{"formula": "thermal atomic layer deposition of NiSi on the Ni/Si-terminated NiSi(111) surface using sequential allyl(cyclopentadienyl)nickel, SiH4 and H2 pulses", "case": "doses: 10 Pa for 2 s then 100 Pa for 10 s then 100 Pa for 10 s, with 5 s purges", "xc": "a mean-field microkinetic model on RPBE//rev-vdW-DF2 (worse than guessing on published processes)", "remark": "this model missed its lab check; the model has no sink for the precursor's carbon, so any that stays limits growth; no growth of NiSi, with solid C favoured; that may be false, as this functional puts deposition too far uphill", "net growth per cycle of nickel at a deposition temperature of 300 °C [atoms/nm²]": 0.13, "net growth per cycle of silicon at a deposition temperature of 300 °C [atoms/nm²]": 0.13}
{"formula": "individual Ge atom on the (110) surface of Ta", "xc": "RPBE", "remark": "the same calculation in r2SCAN+rVV10 missed its lab check on barriers", "E_d (hopping, easiest direction) [eV]": 0.566}
{"formula": "bare rutile TiO2(110)", "case": "ordered monolayer of the phosphonic acid C2H7O3P (R-PO(OH)2 → RPO3H* + H*, R = ethyl, H* on a surface anion), 5.23 molecules per nm², 2 per cell", "xc": "r²SCAN+rVV10 on rev-vdW-DF2 geometries", "remark": "not checked against measurements; sensitive to the slab's thickness; not every molecule is bonded to the surface; a proton has passed between the heads, so the equation gives their average form", "monolayer formation energy per molecule from the uncoated substrate and the vapor (negative values favorable) [eV]": -2.18}
{"formula": "gas-phase formation of SnHCl3 and SiCl(CH3)3 from SnCl4 and SiH(CH3)3 via ligand exchange", "xc": "PBE0-D3(BJ)//ωB97X-D3(BJ)", "remark": "not checked against measurements", "298 K activation enthalpy for the singlet channel measured from the separated-reactant asymptote [kJ mol⁻¹]": 97.5}
{"formula": "ferroelectric Pca2_1 Hf0.5Zr0.5O2(111) film sandwiched between Ru(0001) electrodes under short-circuit conditions", "case": "6 cation planes thick, ordered alloy, hcp Ru strained to fit the film, abrupt single-domain model, polarization counted from cubic fluorite, with Hf in place of all the outermost cations at its top interface, polarized toward the top interface", "xc": "RPBE on r²SCAN+rVV10 geometries", "remark": "not checked against measurements", "normal component of the electric field within the film (negative if directed against the polarisation) [MV/cm]": 0.6}
{"formula": "aniline adsorbed on fluorinated hexagonal La2O3(0001), with 15.0 F per nm²", "case": "0.83 intact molecules per nm²", "xc": "r²SCAN+rVV10", "remark": "one of several forms of this termination; the surface is metastable, as it has a lower form", "d_min(N_ads-La_surf) [angstrom]": 2.77, "largest C-N bond length change, adsorbed minus free molecule [angstrom]": 0.027}
{"formula": "N replacing O, plus added H, near the interface of an amorphous Al2O3 layer on amorphous InGaZn4O7", "case": "a-InGaZn4O7 side of interface 1, d = 2.2 Å", "xc": "DFT-HSE06", "remark": "one site in one model; a metastable level; the glass itself may hold the carrier; the passivant doesn't stay bonded at the defect; its depth differs with its charge; this method missed its lab check", "(+2/+1) charge transition level above the VBM of amorphous InGaZn4O7 [eV]": 0.48}
{"formula": "oxidative attack of aqueous ClO⁻ on the Si–Ge bond of the Si(OH)3–GeH3 cluster model of SiGe", "case": "3 additional explicit water molecules, 1 M etchant, single-step oxidation", "xc": "ωB97M-V/SMD//B3LYP-D4", "remark": "this method missed its lab check", "electronic energy of the reactant complex relative to the isolated reactants [kJ mol⁻¹]": -55.3, "electronic energy of the transition state relative to the separated reactants (Si-O forms, Ge-O forms, Si-Ge breaks and O-Cl breaks) [kJ/mol]": -40.6, "product complex (PC) electronic energy relative to infinitely separated reactants [kJ mol⁻¹]": -529.7}
{"formula": "surface reaction SiH3Cl* → SiH2Cl* + H* on silicon-terminated TaSi2(10-12) precovered with 7.9 CH3/nm²", "case": "slab cell with a surface area of 1.53 nm²", "xc": "optB88-vdW//rev-vdW-DF2", "remark": "the same calculation in rev-vdW-DF2 missed its lab check on clean surfaces' barriers; the surface itself rearranges; the layer has a lower arrangement that the search missed", "transition-state energy relative to the separately adsorbed products [eV]": 1.12}
{"formula": "α-Al2O3", "case": "complex of Zr on the Al site and Si on the Al site, charge +1, spin 1/2, about C1 symmetry, nucleus: Zr with 6 O at 1.99 to 2.19 Å, part of the defect and with the most spin", "xc": "DFT-HSE06", "remark": "not checked against measurements; this charge is never the stable one", "quadrupole interaction constant eQV_zz/h for zirconium-91 [MHz]": -46.5, "nuclear quadrupole coupling asymmetry η": 0.53}
{"formula": "reaction Ti(CH3)2Cp2(g) + Si2H6(g) → TiSi2(s) + 2 CpH(g) + 1/2 C2H4(g) + 2 H2(g) + CH4(g)", "xc": "optB88-vdW//rev-vdW-DF2", "remark": "this method missed its lab check, putting depositions too far uphill", "reaction energy (electronic) [eV]": 0.01, "ΔG_rxn (200 °C, each gas at 1 bar) [eV]": -2.13, "ΔG_rxn (300 °C, each gas at 1 bar) [eV]": -2.56, "ΔG_rxn (400 °C, each gas at 1 bar) [eV]": -2.98}
{"formula": "In-Ga-O in the amorphous phase (In:Ga at. ratio 1:5)", "case": "O atom (bonded to 3 Ga at 1.85 to 1.87 Å), quenched, defect-free, sample ID 4", "xc": "LAK on r²SCAN geometries", "remark": "such values missed their lab check; a learned potential made the glass", "NQCC C_Q for ¹⁷O [MHz]": 4.63}
{"formula": "bare β-Si3N4(0001)", "case": "N atom (in C10H29N5Ta; bonded to 2 C and Ta, and to Si of the surface; N-C 1.48 to 1.49 Å, N-Ta 2.58 Å, N-surface Si 1.80 Å) of reacted Ta(NMe2)5 (split into C8H23N4Ta (on N and Si), H (on N) and C2H6N (on Si)), coverage 0.67 per nm²", "xc": "r²SCAN on r²SCAN+rVV10 geometries", "remark": "the surface is metastable, as it has a lower form; other products may be lower", "Bader effective charge of nitrogen in the ground state [e]": -1.48, "Q_Bader of N (final state, incl. core-hole charge) [e]": -1.31, "gain in QTAIM electron population of the adsorbate due to the core hole (exaggerates the charge transfer)": 0.20}
{"formula": "[La(C6H4O2)(OH)(H2O)4](aq)", "case": "distorted pentagonal bipyramidal, singlet, ligand bound by 2 phenolic O; ligand, in any protonation state: catecholate", "xc": "B3LYP-D4/C-PCM with no outer waters", "distance from the most positive H to its bonded O atom [angstrom]": 0.971, "ZPE [kJ mol⁻¹]": 499.7, "number of atoms coordinated to La": 7}
{"formula": "Pt on Si's site near the interface of pseudomorphic Si0.75Ge0.25 on Si(001)", "case": "2.1 Å into the Si0.75Ge0.25 from interface 1, at a site bonded to 4 Si, Fermi level at the VBM of Si0.75Ge0.25, against fcc Pt and Si", "xc": "HISS", "remark": "one site in one model; a hybrid's energy for a metal is a doubtful reference; not checked against measurements", "formation energy, charge state +2 [eV]": 0.59, "formation energy, charge state +1 [eV]": 0.40, "formation energy, charge state 0 [eV]": 0.47, "formation energy, charge state -1 [eV]": 1.26, "formation energy, charge state -2 [eV]": 2.44}
{"formula": "bare α-quartz SiO2(0001), siloxane-reconstructed", "case": "one impact of a neutral 25 eV Ne atom, incident along the normal, aimed at a point 0.1 Å from the highest Si atom, on a line that passes 1.57 Å from O at the top and 1.51 Å from O 0.1 Å below the top, slab at 0 K", "xc": "r²SCAN molecular dynamics", "remark": "one trajectory, not a mean", "maximum depth d_max of Ne below the topmost host atom (negative above it) [angstrom]": -0.40, "projectile–O distance of closest approach [angstrom]": 1.67, "projectile–Si distance of closest approach [angstrom]": 1.18, "maximum recoil energy of any Si target atom [eV]": 6.45, "maximum recoil energy of any O target atom [eV]": 5.94}